First-principles data

compound  symmetry  theory  remark  highest zone-center phonon frequency [cm⁻¹]
Ga4Te2SeS  R3m  rVV10  without LO-TO splitting  276
Pb2HgZnS4  #160  MACE-MPA-0 (machine-learned potential)  without LO-TO splitting  275
SrGeN2O8  #12  MACE-MPA-0 (machine-learned potential)  without LO-TO splitting  1137
Tl2SrZn2S4  #12  r2SCAN  without LO-TO splitting  301
PtCo8  #139  EAM (force field)  without LO-TO splitting  274
Pb2ZnSSe2  #36  PET-MAD-S 1.6 (machine-learned potential)  without LO-TO splitting  280
WCo4Al  #216  MACE-MPA-0 (machine-learned potential)  without LO-TO splitting  334
KBe4As3  P4/mmm  BEEF-vdW  without LO-TO splitting  548